r2SCAN predicts that a Ga atom (bonded to 4 O; 2.25 Å from the defect) at interstitial H (charge -1; as a hydroxyl; nearest metals Ga at 2.2 Å, In at 2.5 Å, Zn at 2.6 Å, Ga at 2.7 Å and Ga at 2.8 Å) in amorphous InGaZnO4 generated with a cooling rate of 3 K/ps (remark: not checked against measurements; a learned potential made the glass; it may ionize in a larger cell; metals trap two of the electrons, and in HSE06 such forms are almost never as stable as charge +1; includes a lasting rearrangement of the glass; without the cell's charged background, about 0.2 eV higher per unit of positive charge; with the core hole its sign may differ) has an initial-state Ga 1s binding energy relative to the average for gallium in the defect-free film of 0.23 eV and a ΔE_B(Ga 1s, initial state) with respect to the same site in the defect-free cell of 0.19 eV.